Calculations on Y<sub>2</sub>O<sub>2</sub>Te (I4/mmm) (+0.8% biaxial strain in the (110) plane) with PBEsol yield a unit-cell parameter a of 3.897 Å, a length of lattice vector c of 12.40 Å, a volumetric mass density of 5.951 g/cm3, an average distance from each atom to its closest neighbor of 2.463 Å, a minimum first-shell distance around O of 2.228 Å and a longest center-to-vertex distance in the O coordination polyhedron of 2.228 Å.

Calculations on Rb<sub>2</sub>PdS<sub>2</sub> (Immm) (+1% uniaxial strain along [100]) with r2SCAN yield a unit-cell parameter a of 3.689 Å, a b-axis lattice constant of 7.337 Å, a length of lattice vector c of 9.834 Å, a volumetric mass density of 4.261 g/cm3, an average distance from each atom to its closest neighbor of 2.792 Å and a minimum first-shell distance around S of 2.397 Å.

With r2SCAN, we obtain for ordered Sn<sub>0.5</sub>Ge<sub>0.5</sub>S<sub>0.25</sub>Se<sub>0.75</sub> (R3m) (+1.5% uniaxial strain along [11-20]) a unit-cell parameter a of 4.021 Å, a length of lattice vector c of 43.05 Å, a volumetric mass density of 5.335 g/cm3, an average distance from each atom to its closest neighbor of 2.692 Å, a minimum first-shell distance around Sn of 2.689 Å and a longest center-to-vertex distance in the Sn coordination polyhedron of 3.329 Å.

Calculations on MoCl<sub>6</sub> (P-31m) (at 2 GPa) with HSE06+D3 yield a unit-cell parameter a of 5.889 Å, a length of lattice vector c of 5.406 Å, a volumetric mass density of 3.156 g/cm3, an average distance from each atom to its closest neighbor of 2.269 Å, a minimum first-shell distance around Mo of 2.269 Å and a longest center-to-vertex distance in the Mo coordination polyhedron of 2.269 Å.